CoCp2 adsorbed on bare Rh(111), coverage 1.01 per nm², intact
functional: r2SCAN+rVV10
remark: the clean slab may have lower forms
Bader charge on the adsorbate (net, positive for electron loss): 0.06 e
adsorption-induced work function change: -1.51 eV
magnitude of the net Hirshfeld spin moment on the adsorbate: 1.02 Bohr magnetons

anatase TiO2 co-doped with 1 In substituting for Ti and 1 interstitial H per 8 formula units, most stable configuration found, fully relaxed cell, monoclinic Cm, parent anatase axes with a ≤ b, monodomain, constant strain, T = 0 K
functional: LDA
remark: the same calculation in r2SCAN+rVV10 missed its lab check
a-axis relative permittivity between −1 and +1 MV/cm: 59.8
field-induced polarization along a at 1 MV/cm (stiffer sense): 5.15 μC/cm²
energy-storage density W at E = 1 MV/cm (E ∥ a, stiffer sense): 2.52 J/cm³
P_ind at 1 MV/cm along the more polarizable of +a and −a: 5.26 μC/cm²
stored energy density at 1 MV/cm along a (softer field polarity): 2.61 J/cm³

bare p(2x2) Si(100) slab with buckled Si–Si dimers, band of the rock of CH2 bonded to C and N (mixed with the rock of CH3 bonded to C; 4 modes per cell) at the reacting site after the step Hf(NEtMe)4 → Hf(NEtMe)3* + NEtMe*, 1.2 nm² supercell
functional: PBEsol
remark: the product may have lower forms
intensity-weighted band centre (harmonic): 764 cm⁻¹

Nb–Ir pair (neutral atoms, isolated), lowest-lying state found, measured from the free-atom dissociation limit
functional: scalar-relativistic r2SCAN
remark: not checked against measurements; lacks spin-orbit coupling, which matters here
interaction energy at a separation of 1.1 Å: 137.9 eV
interaction energy at a separation of 1.2 Å: 82.39 eV
interaction energy at a separation of 1.3 Å: 47.84 eV
interaction energy at a separation of 1.4 Å: 26.21 eV
interaction energy at a separation of 1.5 Å: 12.85 eV
interaction energy at a separation of 1.6 Å: 4.690 eV

gaseous GeEtCl3, name: trichloro(ethyl)germane
functional: ωB97X-D3(BJ)
zero-point energy: 1.926 eV

clean (110)-oriented RuAl surface, surface Ru atom (bonded to 6 Al and 4 Ru, and to Mg of the adsorbate; level with the adsorbate-free surface's top heavy atom; one of 2 alike) beside reacted MgCp2 (split into C5H5Mg (on Al and Ru) and C5H5 (on Ru)), coverage 1.00 × 10¹⁴ cm⁻²
functional: r2SCAN on r2SCAN+rVV10 geometries
remark: other products may be lower
ground-state Bader charge of Ru: -1.94 e
final-state Bader charge of Ru, including the core-hole charge: -1.73 e

reaction Ru(acac)* → Ru(CH3C(O)CHC(CH2)O)* + H* on Ru(10-15), acac: acetylacetonate
functional: r2SCAN+rVV10//rev-vdW-DF2
remark: the same calculation in rev-vdW-DF2 missed its lab check
activation energy from the adsorbed reactant: 0.30 eV

reaction MoO2Br2(g) + 3 SiH3CH3(g) → MoSi2(s) + SiBr2(g) + 2 CO(g) + 15/2 H2(g) + CH3(g)
functional: rev-vdW-DF2
remark: this method missed its lab check, putting depositions too far uphill
ΔE_rxn (electronic): 5.83 eV
ΔG_rxn (200 °C, each gas at 1 bar): 0.64 eV
ΔG_rxn (300 °C, each gas at 1 bar): -0.25 eV
ΔG_rxn (400 °C, each gas at 1 bar): -1.16 eV

Ti-substituted ZrO2 with the tetragonal P42/nmc structure and an Ti cation fraction of 12.5%, zero pressure, one Zr28Ti4O64 SQS
functional: HSE06 on r2SCAN+rVV10 geometries
remark: not checked against measurements
highest occupied level relative to that of the polar Pca2_1 phase, aligned at the anions: -0.11 eV
conduction-band offset relative to the polar Pca21 phase (anion-aligned): 0.12 eV

the gas-phase dissociation ZrF4(PMe3) → ZrF3(PMe3) + F
functional: B2GP-PLYP-D3(BJ)//ωB97X-D3(BJ)
remark: not checked against measurements
BDE at 0 K: 6.70 eV

substrate-free HfO2 film 8 cation layers thick, cut parallel to the (100) plane of the tetragonal P42/nmc crystal, indexed in a 3.6 × 3.6 × 5.2 Å basis, double-sided H2O adsorption, 4 per side per 37 Å² cell
functional: one-shot HSE06 on r2SCAN+rVV10 orbitals and geometries
remark: the same calculation in r2SCAN+rVV10 missed its lab check; it may have no barrier to the lower form; only metastable
surface energy γ (mean of both faces, relative to the crystal and free H2O at 0 K): -0.40 J m-2

lutetium nickel borocarbide (space group I4/mmm), DFT-r2SCAN optimised crystal structure
functional: r2SCAN + Boltzmann transport with a constant mean free path
remark: not checked against measurements
transverse orbital magnetoresistance ratio averaged over three axes for field times mean free path of 100 T nm: 1.2 %
transverse orbital magnetoresistance ratio averaged over three axes for field times mean free path of 1000 T nm: 28 %
three-axis-averaged longitudinal orbital magnetoresistance at Bλ = 100 T·nm: 0.61 %
three-axis-averaged longitudinal orbital magnetoresistance at Bλ = 1000 T·nm: 16 %

gaseous MoI5⁺, triplet, rearranged, cation of: molybdenum pentaiodide
functional: B2GP-PLYP-D3(BJ)//ωB97X-D3(BJ)
remark: the singlet is spin-contaminated, so the true gap is probably about twice this; a ground state's spin is unsure
relative electronic energy of the singlet (triplet = 0): 0.04 eV

reaction Cu(iPr-amd)* → Cu* + iPr-amd* on Al-terminated θ-CuAl2(001) precovered with 21.9 Cu per nm², 1.83 nm² cell, iPr-amd: N,N'-diisopropylacetamidinate
functional: harmonic transition-state theory on r2SCAN+rVV10//rev-vdW-DF2
remark: the same calculation in rev-vdW-DF2 missed its lab check on clean surfaces' barriers; the surface itself rearranges; the layer rearranges into a lower form than its reference; the saddle has no imaginary mode on a rigid slab; counts from the reactant's rearranged layer; the layer is metastable; may be too fast, as any rise to the separated fragments isn't counted
lg(k_fwd/s⁻¹) at 200 °C: 10.4
lg(k_fwd/s⁻¹) at 300 °C: 10.8
lg(k_fwd/s⁻¹) at 400 °C: 11.0

layered hexagonal Al0.75Sc0.25N doped with 4.17 cat% Lu, held flat, zero pressure, one Al34Sc12Lu2N48 SQS
functional: r2SCAN+rVV10
remark: not checked against measurements
energy referenced to the wurtzite polymorph: 118.8 meV per formula unit

AlHI adspecies on the Al termination of Al3Ti(110)
functional: rev-vdW-DF2
minimum adsorbate–surface Al–Ti distance: 2.60 Å
nearest-neighbour distance from adsorbate Al to surface Al: 2.64 Å
minimum adsorbate–surface H–Al distance: 1.78 Å
intramolecular Al–H bond length of the adsorbed species: 1.79 Å
intramolecular Al–I bond length of the adsorbed species: 2.54 Å

the gas-phase dissociation SF3 → SF2 + F
functional: PBE0-D3(BJ)//ωB97X-D3(BJ)
remark: not checked against measurements
BDE at 0 K: 2.60 eV

Cu in place of one Al atom 4.7 Å below the Al(111) surface
functional: r2SCAN+rVV10 on rescaled rev-vdW-DF2 geometries
remark: the same calculation in rev-vdW-DF2 missed its lab check on pure metals
substitution energy E_sub (Cu on the Al site, elemental solid reference states): -0.01 eV

gaseous Ta(O)H2, name: dihydridooxotantalum
functional: ωB97M-V//ωB97X-D3(BJ)
remark: a ground state's spin is unsure; spin-contaminated
energy change on structural relaxation of the anion after vertical electron attachment: -0.22 eV

amorphous SiO2 with 4.1 OH per nm², reaction O-H* + HfI4 → O-HfI3* + HI at a full inhibitor layer of acetic acid (bound by AcOH + OH* → C2H3O2* + H2O; 3.4 per nm²), 1.45 nm² cell, gas at 10 Pa
functional: transition-state theory on optB88-vdW//r2SCAN+rVV10
remark: not checked against measurements; one patch of a glass that a learned potential made; the slab has a lower form; with estimated vibrations
−kB d ln k_des/d(1/T) of the gaseous product at 250 °C: 0.44 eV
log10 k in s⁻¹ for the product desorption step at 250 °C: 10.9

orthorhombic (Pca2_1) Hf0.5Zr0.5O2(001) ferroelectric capacitor with Mo(110) electrodes at zero bias, 8 cation planes thick, ordered alloy, bcc Mo strained to fit the film, abrupt single-domain model, polarization counted from cubic fluorite, with 1/2 N added for each outermost cation at its top interface, at the top electrode
functional: RPBE on r2SCAN+rVV10 geometries
remark: the same calculation in r2SCAN+rVV10 missed its lab check; includes any change in the interface's bonding
electron barrier change ΔΦn upon polarization switching (away from the electrode minus toward it): -0.08 eV

reaction Ti(N(CH3)2)2(NH3)* → Ti(N(CH3)2)2* + NH3* on N/Ti-terminated TiN(100)
functional: rev-vdW-DF2
transition-state Ti–N bond length for the bond being broken: 2.71 Å
rigid-slab imaginary frequency at the first-order saddle point, given as a positive number: 153 cm⁻¹
q_Bader(ads) at the TS: 0.04 e
change in forward activation energy on including zero-point energy: -0.03 eV

zinc oxide (space group P63mc), Be substituting for Zn at an IDB*-type inversion domain boundary on (10-10), q = 0
functional: r²SCAN
remark: not checked against measurements
segregation energy at the site closest to the fault plane (negative = bound): -0.046 eV
ΔE_seg (most favorable site near the fault, negative = segregation favored): -0.088 eV

hydroxylated bixbyite In2O3(111), with 3.4 bridging OH per nm², reaction O-H* + O-InMe2* → (O)2InMe* + CH4 (later ligand exchange; following O-H* + InMe3 → O-InMe2* + CH4; the grafted In is bonded to one O and one OH of the surface), 1.78 nm² cell
functional: r2SCAN+rVV10
remark: this method missed its lab check on barriers; a lower path may exist
activation barrier: 1.42 eV
reverse barrier relative to an intermediate state: 1.00 eV

gas-phase dissociative electron attachment e⁻ + EtCOOH → C2H5⁻ + HOCO, parent molecule: propionic acid
functional: ωB97M-V//ωB97X-D3(BJ)
remark: not checked against measurements
0 K thermochemical threshold energy: 4.29 eV

short-circuited CoSi2(001)/HfO2(001)/CoSi2(001) capacitor with a ferroelectric Pca2_1 film and Co-terminated electrodes, 8-cation-plane slab, CoSi2 in the fluorite structure epitaxially strained to the slab, atomically abrupt contacts, no domain walls, zero of polarization at cubic fluorite
functional: PBEsol on r2SCAN+rVV10 geometries
remark: the same calculation in r2SCAN+rVV10 missed its lab check; the electrode is strained by up to 5.6%; includes any change in the interface's bonding
electron barrier change ΔΦn upon polarization switching (away from the electrode minus toward it): -1.12 eV

tetragonal (P42/nmc) ZrO2 with Sc on 6.25% of the cation sites and compensating vacancies on 1.56% of the O sites, clamped to the polar phase's (111) plane at -3% biaxial strain, in its own lowest orientation, one quasi-random Zr30Sc2O63 cell
functional: r²SCAN
remark: not checked against measurements; the tetragonal cell is distorted, and is tetragonal only on average
one third of the trace of the optical dielectric tensor: 4.88

gas-phase electron-impact dissociative ionization BiI + e⁻ → Bi⁺ + I + 2e⁻
functional: CCSD(T)//ωB97X-D3(BJ)
remark: not checked against measurements; an atom's spin-orbit lowering may be too small
0 K thermochemical threshold energy: 9.23 eV

amorphous Si42C10O64 cell representing H-free SiOC with 9 at.% C, reaction Si-C + NH3 → Si-NH2 + H-C of one molecule with one Si-C bond, at one 1.89 Å bond picked as typical, with the attacked Si bonded to 2 O and 2 C, and the leaving C to 4 Si at angles of 84°, 103° and 112° to the bond, at the transition state
functional: r2SCAN+rVV10
remark: the glass is a bond-switching model
imaginary frequency (rest of the glass fixed): 895 cm⁻¹
Si–C distance (attacked atom to leaving atom): 2.92 Å
internuclear distance r between the attacked silicon and the nitrogen of the attacking molecule: 1.74 Å
separation between the incoming molecule's N and the transferred H: 1.28 Å
distance of the transferred hydrogen atom from the leaving carbon atom: 1.31 Å

gas-phase reaction TaF4(OEt) → TaHF4 + MeCHO
functional: ωB97M-V//PBE0-D3(BJ)
remark: not checked against measurements
ΔH_298K for the reaction: 224.9 kJ mol⁻¹
ΔG_rxn at 298 K and 1 bar: 177 kJ mol⁻¹
ΔG_rxn at 500 K and 1 bar: 142 kJ mol⁻¹
ΔG_rxn at 700 K and 1 bar: 106 kJ mol⁻¹

cubic diamond (carbon), H(i) defect, ground-state configuration in each charge state
functional: DD-r2SCAN
transition level ε(−1/0) measured from the VBM: 4.14 eV
pressure coefficient of ε(0/-1) − EV: 3 meV/GPa
pressure coefficient of the energy separation from the (0/-1) level up to the CBM: 2 meV/GPa

corundum (alumina), C(Al)-Vac(Al), charge +3, spin 5/2, about C1 symmetry, nucleus: O with 4 Al at 1.87 to 1.98 Å, 4.9 Å from the atom with the most spin, mean of 2 alike
functional: HSE06
¹⁷O A_iso: -5.55 MHz
A_dip(¹⁷O) (A∥ = A_iso + 2A_dip): -4.95 MHz
e²qQ/h for ¹⁷O: 3.21 MHz
electric field gradient asymmetry parameter: 0.67
N↑ − N↓ in the atom's Voronoi cell: 0.143 electrons
integrated s spin density inside the atomic PAW sphere: 0.004 electrons